DFT results

crystal	symmetry	case	method	volume [Å³ per atom]
Pb₃SnS₄	P4/mmm, #123	Pm-3m ordering	GGA-PBEsol	25